DFT results

monoclinic ZnCdHg2S4 (Pm), 3/3 SL; DFT (PBEsol) (remark: doubtful: the gap is so narrow that the bands may be inverted); average electron effective mass 0.05 m0
orthorhombic ZnTiCSe (Pmm2); DFT (PBE); electronic DOS in a window of about ±0.4 eV centered on the Fermi energy 0.179 states/eV per atom